V₆GaC₄ (Cmcm)
functional: isotropic Eliashberg theory in PBEsol
superconducting critical temperature Tc from the isotropic Eliashberg equations: 0.0 K

ordered Cd₀.₅Zn₀.₅Te (P4̄m2)
functional: r²SCAN+rVV10
K0: 47 GPa

Bi₂NiO₆ (P4₂/mnm)
functional: r²SCAN
r2SCAN BTE mean free path Λ50 at 50% thermal conductivity accumulation at 300 K: 52.2 nm
4-phonon to total scattering rate ratio for heat-carrying modes (phonon BTE, r2SCAN, 300 K): 6.6 %

NaSmS₂ (R3̄m), temperature: 300, mass of: S, mass: 79.0
functional: Boltzmann equation in r²SCAN, with S's mass set to 79
average lattice thermal conductivity at 300 K (BTE, r2SCAN) with the atomic mass of one element changed: 4.23 W/m·K
largest eigenvalue of κ_lat (r2SCAN, phonon BTE, T = 300 K, one element's mass altered): 5.55 W/m·K
lattice thermal conductivity along the least conductive direction at 300 K (BTE, r2SCAN, one element's atomic mass modified): 1.60 W/m·K
κL,max/κL,min at 300 K (r²SCAN, BTE, mass of one element modified): 3.48
isotopically pure average lattice thermal conductivity at 300 K (r2SCAN, BTE, one element's mass changed): 4.34 W/m·K
mean phonon Γ/ω at 300 K (r2SCAN BTE, atomic mass of one species altered): 1.80 %

SrGe(BO3)2 (R-3)
functional: harmonic phonons in HSE06 (as a correction to r²SCAN's)
average vibrational frequency calculated with the HSE06 hybrid functional: 544 cm^-1
ZPE (HSE06): 101.2 meV per atom
phonon ω_min over cell-doubling q (HSE06, < 0 if imaginary): 80 cm^-1
maximum phonon frequency (HSE06): 1421 cm^-1

Cu2ZrTe3 (C2/m)
functional: r²SCAN+rVV10
hyperbolic window width ΔE: 0.00 eV
chroma C*: 2
CIE L*: 70
color coordinate a*: 0.00
b* value: 2.1
flat-surface absorptance averaged over the solar spectrum: 61 %

chalcopyrite zinc silicon diphosphide (I4̄2d)
functional: full matrix elements in PBEsol, on HSE06's bands
hole mobility μh (full matrix elements): 380 cm²/Vs

Hf₂ZnN(010) surface (Cmcm)
functional: r²SCAN
work function: 4.65 eV